{"formula": "SnSiO4", "sg": "#4", "xc": "GGA-PBEsol", "G_VRH [GPa]": 25.28, "aggregate Young's modulus Y (VRH) [GPa]": 56.93, "maximum phonon frequency at Γ (simulation cell) [cm^-1]": 1059, "polycrystalline Poisson's ratio ν (Hill average)": 0.126, "polycrystalline longitudinal elastic wave velocity vl [km/s]": 3.857, "polycrystalline transverse sound velocity [km/s]": 2.523}
{"formula": "Sr4Al3GaGe4", "sg": "#187", "xc": "SevenNet-l3i5 (machine-learned potential)", "G_VRH [GPa]": 22.82, "aggregate Young's modulus Y (VRH) [GPa]": 58.08, "elastic stiffness constant C11 [GPa]": 92.35, "elastic stiffness constant C12 [GPa]": 40.21, "elastic stiffness constant C13 [GPa]": 22.92, "elastic stiffness constant C33 [GPa]": 50.79}
{"formula": "ScAl3N4", "sg": "#221", "xc": "PET-OMAD-S (machine-learned potential)", "G_VRH [GPa]": 196.5, "aggregate Young's modulus Y (VRH) [GPa]": 466.6, "enthalpy of mixing ΔH_mix from the Fm-3m end members ScN and AlN [meV atom⁻¹]": 158.0, "polycrystalline Poisson's ratio ν (Hill average)": 0.187, "polycrystalline longitudinal elastic wave velocity vl [km/s]": 11.14, "polycrystalline transverse sound velocity [km/s]": 6.910}
{"formula": "TiNbCu4", "sg": "Amm2", "xc": "PET-OMAD-S (machine-learned potential)", "G_VRH [GPa]": 40.87, "aggregate Young's modulus Y (VRH) [GPa]": 112.6, "polycrystalline Poisson's ratio ν (Hill average)": 0.378, "polycrystalline longitudinal elastic wave velocity vl [km/s]": 5.008, "polycrystalline transverse sound velocity [km/s]": 2.221, "elastic-constant Debye temperature TD [K]": 315.8}